Simulation summary

Calculations on Co₄Pt₅Cd in P4/mmm, #123 with LDA yield a magnetic moment of 0.86 μ_B/atom.